Calculated properties

| Formula | Case | Theory | Remark | Result |
|---|---|---|---|---|
| amorphous gallium zinc oxide with an atomic Ga:Zn ratio of 1:1 | O atom (bonded to 1 Ga and 2 Zn; 3.92 Å from the defect) at interstitial H (charge -1; as a hydroxyl; nearest metals Zn at 2.2 Å, Zn at 2.3 Å, Zn at 2.4 Å, Zn at 2.5 Å and Zn at 2.8 Å) | r2SCAN | such values missed their lab check; a learned potential made the glass; metals trap two of the electrons; includes a lasting rearrangement of the glass | NQCC C_Q for ¹⁷O 3.25 MHz; EFG asymmetry parameter η 0.49 |
| amorphous In-Ga-Zn oxide (In:Ga:Zn = 1:2:1) | O atom (neighbours Ga at 1.89 Å (which has 4 O), Ga at 1.94 Å (5 O), Ga at 1.95 Å (4 O); 3.29 Å from the defect) at an O vacancy (charge +2; the missing O was bonded to 1 In and 2 Ga; nearest metals Ga at 2.1 Å, Ga at 2.3 Å, In at 3.2 Å, In at 3.4 Å and Ga at 3.5 Å) | r2SCAN | such values missed their lab check; a learned potential made the glass; the structure isn't a minimum in HSE06; includes a lasting rearrangement of the glass | NQCC C_Q for ¹⁷O 5.85 MHz; EFG asymmetry parameter η 0.51 |
| amorphous indium gallium oxide with an atomic In:Ga ratio of 1:2 | O atom (bonded to 1 In and 2 Ga; 2.97 Å from the defect) at an O vacancy holding one H (charge -1; as H on metal; the missing O was bonded to 2 In and 1 Ga; nearest metals In at 1.6 Å, Ga at 1.8 Å, In at 2.5 Å, Ga at 3.1 Å and Ga at 3.3 Å) | HSE06 on r2SCAN geometries | such values missed their lab check; a learned potential made the glass; metals trap two of the electrons, and in HSE06 such forms are almost never as stable as charge +1 | NQCC C_Q for ¹⁷O 5.49 MHz |
| amorphous oxide with a metal composition of In:Ga:Zn = 2:1:3 | O atom (bonded to 2 In and 2 Zn; 2.98 Å from the defect) at an O vacancy (charge 0; the missing O was bonded to 1 In, 1 Ga and 1 Zn; nearest metals Ga at 1.7 Å, Zn at 1.7 Å, In at 2.2 Å, In at 3.0 Å and Zn at 3.3 Å) | HSE06 on r2SCAN geometries | such values missed their lab check; a learned potential made the glass | NQCC C_Q for ¹⁷O -3.46 MHz |
| amorphous oxide with a metal composition of In:Ga:Zn = 3:2:1 | O atom (bonded to 2 In and 2 Ga at 1.89 to 2.21 Å), defect-free, quenched sample 6 | r2SCAN with semicore states | such values missed their lab check; a learned potential made the glass | NQCC C_Q for ¹⁷O 2.11 MHz |
| amorphous gallium zinc oxide with an atomic Ga:Zn ratio of 5:1 | O atom (bonded to 2 Ga and 1 Zn; 3.43 Å from the defect) at an O vacancy holding two H (charge +2; as one H on metal and a hydroxyl; the missing O was bonded to 2 Ga and 1 Zn; nearest metals Ga at 1.8 Å, Ga at 2.1 Å, Zn at 2.5 Å, Ga at 2.9 Å and Ga at 3.1 Å) | r2SCAN | such values missed their lab check; a learned potential made the glass | NQCC C_Q for ¹⁷O -5.55 MHz; EFG asymmetry parameter η 0.80 |
| amorphous gallium zinc oxide with an atomic Ga:Zn ratio of 1:5 | O atom (bonded to 4 Zn; 3.15 Å from the defect) at an O vacancy holding one H (charge -1; as H on metal; the missing O was bonded to 1 Ga and 3 Zn; nearest metals Ga at 1.7 Å, Zn at 1.8 Å, Zn at 2.3 Å, Zn at 2.6 Å and Zn at 3.1 Å) | LAK on r2SCAN geometries | such values missed their lab check; a learned potential made the glass; it may ionize in a larger cell; metals trap two of the electrons, and in HSE06 such forms are almost never as stable as charge +1 | NQCC C_Q for ¹⁷O 2.69 MHz |
| amorphous InGaZnO4 (cooled at 3 K/ps) | O atom (bonded to 2 Ga and 1 Zn; 3.79 Å from the defect) at an O vacancy with one H 2.9 Å away (charge -1; as H on metal; the missing O was bonded to 3 In; the metals nearest to the vacant site are In at 1.9 Å, In at 1.9 Å, In at 2.0 Å, Zn at 2.9 Å and Ga at 3.5 Å) | HSE06 on r2SCAN geometries | such values missed their lab check; a learned potential made the glass; metals trap two of the electrons, and in HSE06 such forms are almost never as stable as charge +1; includes a lasting rearrangement of the glass | NQCC C_Q for ¹⁷O 3.24 MHz |
| amorphous oxide with a metal composition of In:Ga:Zn = 1:1:2 | O atom (bonded to 1 Ga and 2 Zn at 1.81 to 1.94 Å), defect-free, quenched sample 7 | r2SCAN with semicore states | such values missed their lab check; a learned potential made the glass | NQCC C_Q for ¹⁷O 4.83 MHz |
| amorphous indium gallium oxide with an atomic In:Ga ratio of 1:1 | O atom (bonded to 2 In and 1 Ga; 2.29 Å from the defect) at an O vacancy holding two H (charge 0; as two H on metals; the missing O was bonded to 3 In and 1 Ga; nearest metals In at 1.9 Å, In at 2.1 Å, Ga at 2.4 Å, In at 2.5 Å and In at 3.9 Å) | HSE06 on r2SCAN geometries | such values missed their lab check; a learned potential made the glass | NQCC C_Q for ¹⁷O 6.40 MHz |
| amorphous indium gallium oxide with an atomic In:Ga ratio of 2:1 | O atom (bonded to 1 In and 3 Ga; 3.34 Å from the defect) at an O vacancy (charge +2; the missing O was bonded to 3 In; nearest metals In at 1.8 Å, In at 2.1 Å, In at 2.5 Å, In at 3.3 Å and Ga at 3.3 Å) | HSE06 on r2SCAN geometries | such values missed their lab check; a learned potential made the glass; includes a lasting rearrangement of the glass | NQCC C_Q for ¹⁷O 2.61 MHz |
| amorphous oxide with a metal composition of In:Ga:Zn = 4:1:1 | O atom (bonded to 3 In and 1 Zn; 3.91 Å from the defect) at an O vacancy with one H 2.5 Å away (charge -1; as H on metal; the missing O was bonded to 4 In; the metals nearest to the vacant site are In at 1.9 Å, In at 2.0 Å, In at 2.0 Å, In at 2.4 Å and In at 3.7 Å) | r2SCAN | such values missed their lab check; a learned potential made the glass; the structure isn't a minimum in HSE06; it may ionize in a larger cell; metals trap two of the electrons, and in HSE06 such forms are almost never as stable as charge +1; includes a lasting rearrangement of the glass | NQCC C_Q for ¹⁷O 2.39 MHz; EFG asymmetry parameter η 0.59 |
| amorphous oxide with a metal composition of In:Ga:Zn = 10:1:1 | O atom (bonded to 2 In, 1 Ga and 1 Zn; 3.20 Å from the defect) at an O vacancy (charge +2; the missing O was bonded to 4 In; nearest metals In at 2.1 Å, In at 2.4 Å, In at 2.4 Å, In at 2.7 Å and In at 3.6 Å) | HSE06 on r2SCAN geometries | such values missed their lab check; a learned potential made the glass | NQCC C_Q for ¹⁷O -2.12 MHz |
| amorphous Ga-Zn oxide (Ga:Zn = 1:2) | O atom (bonded to 4 Zn at 1.95 to 2.03 Å), defect-free, quenched sample 6 | LAK on r2SCAN geometries | such values missed their lab check; a learned potential made the glass | NQCC C_Q for ¹⁷O -1.44 MHz |
| amorphous oxide with a metal composition of In:Ga:Zn = 1:4:1 | O atom (bonded to 2 Ga and 2 Zn; 3.16 Å from the defect) at an O vacancy holding one H (charge -1; as H on metal; the missing O was bonded to 2 Ga and 1 Zn; nearest metals Zn at 1.6 Å, Ga at 1.7 Å, Ga at 1.9 Å, Ga at 3.2 Å and Ga at 3.2 Å) | LAK on r2SCAN geometries | such values missed their lab check; a learned potential made the glass; metals trap two of the electrons, and in HSE06 such forms are almost never as stable as charge +1 | NQCC C_Q for ¹⁷O -2.83 MHz |
| amorphous In-Ga oxide (In:Ga = 1:5) | O atom (bonded to 1 In and 2 Ga at 1.88 to 2.13 Å), defect-free, quenched sample 4 | LAK on r2SCAN geometries | such values missed their lab check; a learned potential made the glass | NQCC C_Q for ¹⁷O -4.01 MHz |
| amorphous indium zinc oxide with an atomic In:Zn ratio of 1:5 | O atom (bonded to 4 Zn; 3.12 Å from the defect) at an O vacancy holding one H (charge +1; as H on metal; the missing O was bonded to 2 In and 2 Zn; nearest metals Zn at 2.0 Å, In at 2.2 Å, Zn at 2.3 Å, In at 2.4 Å and In at 2.8 Å) | r2SCAN | such values missed their lab check; a learned potential made the glass; the sign means little, as η is near 1 | NQCC C_Q for ¹⁷O -3.02 MHz; EFG asymmetry parameter η 0.96 |
| amorphous In-Zn oxide (In:Zn = 1:2) | O atom (bonded to 2 In and 2 Zn at 1.98 to 2.22 Å), defect-free, quenched sample 6 | r2SCAN with semicore states | such values missed their lab check; a learned potential made the glass; the sign means little, as η is near 1 | NQCC C_Q for ¹⁷O -2.59 MHz |
| amorphous oxide with a metal composition of In:Ga:Zn = 5:1:3 | O atom (bonded to 3 In and 1 Ga at 2.00 to 2.25 Å), defect-free, quenched sample 6 | r2SCAN with semicore states | such values missed their lab check; a learned potential made the glass | NQCC C_Q for ¹⁷O 4.16 MHz |
| amorphous oxide with a metal composition of In:Ga:Zn = 2:3:1 | O atom (bonded to 3 In and 1 Ga; 2.33 Å from the defect) at an O vacancy (charge +2; the missing O was bonded to 4 In; nearest metals In at 2.2 Å, In at 2.4 Å, In at 2.6 Å, Ga at 2.7 Å and In at 2.8 Å) | r2SCAN | such values missed their lab check; a learned potential made the glass | NQCC C_Q for ¹⁷O 4.60 MHz; EFG asymmetry parameter η 0.62 |
| amorphous oxide with a metal composition of In:Ga:Zn = 5:1:6 | O atom (bonded to 2 In and 2 Zn; 2.98 Å from the defect) at an O vacancy holding one H (charge +1; as H on metal; the missing O was bonded to 1 In and 2 Zn; nearest metals Zn at 1.9 Å, Zn at 2.0 Å, In at 2.3 Å, Zn at 2.8 Å and Zn at 3.1 Å) | LAK on r2SCAN geometries | such values missed their lab check; a learned potential made the glass; includes a lasting rearrangement of the glass | NQCC C_Q for ¹⁷O 2.25 MHz |
| amorphous In-Ga-Zn oxide (In:Ga:Zn = 1:3:6) | O atom (bonded to 3 Zn; 3.21 Å from the defect) at an O vacancy holding two H (charge 0; as two H on metals; the missing O was bonded to 2 Ga and 1 Zn; nearest metals Ga at 1.8 Å, Ga at 1.9 Å, Zn at 2.5 Å, Ga at 2.6 Å and Zn at 3.2 Å) | HSE06 on r2SCAN geometries | such values missed their lab check; a learned potential made the glass | NQCC C_Q for ¹⁷O 4.22 MHz |
| amorphous In-Zn oxide (In:Zn = 1:3) | O atom (bonded to 1 In and 3 Zn; 2.69 Å from the defect) at an O vacancy holding one H (charge -1; as H on metal; the missing O was bonded to 2 In and 2 Zn; nearest metals Zn at 2.1 Å, In at 2.2 Å, In at 2.3 Å, Zn at 2.8 Å and Zn at 3.0 Å) | r2SCAN | such values missed their lab check; a learned potential made the glass; it may ionize in a larger cell; metals trap two of the electrons, and in HSE06 such forms are almost never as stable as charge +1 | NQCC C_Q for ¹⁷O -1.50 MHz; EFG asymmetry parameter η 0.69 |
| amorphous indium zinc oxide with an atomic In:Zn ratio of 1:1 | O atom (bonded to 2 In and 2 Zn; 3.05 Å from the defect) at interstitial H (charge -1; as H on metal; nearest metals Zn at 1.7 Å, Zn at 1.7 Å, Zn at 2.1 Å, In at 3.4 Å and Zn at 3.5 Å) | r2SCAN | such values missed their lab check; a learned potential made the glass; usually not the lowest form at this charge; includes a lasting rearrangement of the glass; the sign means little, as η is near 1 | NQCC C_Q for ¹⁷O 1.95 MHz; EFG asymmetry parameter η 0.90 |
| amorphous oxide with a metal composition of In:Ga:Zn = 3:1:1 | O atom (bonded to 2 In, 1 Ga and 1 Zn at 1.86 to 2.22 Å), defect-free, quenched sample 6 | LAK on r2SCAN geometries | such values missed their lab check; a learned potential made the glass | NQCC C_Q for ¹⁷O -1.83 MHz |
| amorphous indium zinc oxide with an atomic In:Zn ratio of 5:1 | O atom (bonded to 4 In; 3.08 Å from the defect) at an O vacancy holding one H (charge +1; as H on metal; the missing O was bonded to 3 In and 1 Zn; nearest metals In at 1.8 Å, In at 2.0 Å, Zn at 2.2 Å, In at 2.4 Å and In at 3.4 Å) | LAK on r2SCAN geometries | such values missed their lab check; a learned potential made the glass; includes a lasting rearrangement of the glass; the sign means little, as η is near 1 | NQCC C_Q for ¹⁷O 1.77 MHz |
| amorphous indium gallium oxide with an atomic In:Ga ratio of 3:1 | O atom (of a hydroxyl; neighbours Ga at 1.85 Å (which has 4 O), In at 2.27 Å (6 O), In at 2.40 Å (6 O); H at 0.977 Å; 0.98 Å from the defect) at interstitial H (charge -1; as a hydroxyl; nearest metals Ga at 2.3 Å, In at 2.6 Å, In at 2.8 Å, Ga at 3.0 Å and In at 3.3 Å) | r2SCAN | such values missed their lab check; a learned potential made the glass; the structure isn't a minimum in HSE06; it may ionize in a larger cell; metals trap two of the electrons, and in HSE06 such forms are almost never as stable as charge +1; includes a lasting rearrangement of the glass | NQCC C_Q for ¹⁷O -5.21 MHz; EFG asymmetry parameter η 0.73 |
| amorphous gallium zinc oxide with an atomic Ga:Zn ratio of 2:1 | O atom (bonded to 2 Ga and 1 Zn at 1.82 to 1.91 Å), defect-free, quenched sample 8 | r2SCAN with semicore states | such values missed their lab check; a learned potential made the glass | NQCC C_Q for ¹⁷O 4.47 MHz |
| amorphous indium zinc oxide with an atomic In:Zn ratio of 2:1 | O atom (bonded to 4 In at 2.05 to 2.29 Å), defect-free, quenched sample 3 | r2SCAN with semicore states | such values missed their lab check; a learned potential made the glass | NQCC C_Q for ¹⁷O -2.66 MHz |